First-principles data

| compound | space group | system | theory | result |
|---|---|---|---|---|
| Al4GaN5 | Immm | -1.2% biaxial strain in the (001) plane | r²SCAN | longest Ga–neighbour distance in the first coordination sphere 2.074 angstrom; strain along the (001) plane normal 0.384 % |
| orthorhombic Mg3La3Cu2AuZn3 | Imm2 | - | GGA-PBEsol | density of states within about 0.4 eV of the Fermi energy 0.537 states/eV per atom; Hill shear modulus 24.00 GPa; Hill Young's modulus EH 64.14 GPa; ω_max(Γ) of the simulation cell 207.9 1/cm; alloy formation enthalpy from the F-43m parent compounds MgLaCuZn and MgLaAuZn 2.124 meV per atom; ν_VRH 0.336 |
| rhombohedral ordered Cd0.6Zn0.4S0.8Se0.2 | R3m | -1% uniaxial strain along [11-20] | HSE06 | cell length c 50.40 angstrom; D_calc 4.719 g/cm^3; average nearest-neighbor distance 2.448 angstrom; minimum distance from Zn to its nearest neighbors 2.339 angstrom; longest Zn–neighbour distance in the first coordination sphere 2.445 angstrom; mean transverse strain ε_trans 0.315 % |
| Nb2CuC MAX phase | - | - | r2SCAN+SOC | calculated energy band gap 0.00 eV |